r2SCAN on r2SCAN+rVV10 geometries gives a Cl atom (in AlCl3HHfO2; bonded to Hf; one of 2 alike) of the adsorbed product of the step Al-O-H* + HfCl4 → Al-O-HfCl3* + HCl (earlier: AlMe3 monomer binds at O-H and loses Me as CH4, then H2O replaces the grafted group's Me with OH, releasing CH4 (twice)) on α-cristobalite SiO2(101) with 4.9 single silanols per nm² (coverage 0.61 per nm²) (remark: the product may have lower forms) a ground-state Bader charge of Cl of -0.63 e, an atoms-in-molecules (AIM) charge on Cl with the core vacancy present and its charge counted of 0.09 e, an adsorbate Bader electron gain in the core-hole state (overstates charge transfer) of 0.08 and a full span of initial-state Cl 2p3/2 XPS shifts within the set of like atoms (highest − lowest) of 0.12 eV.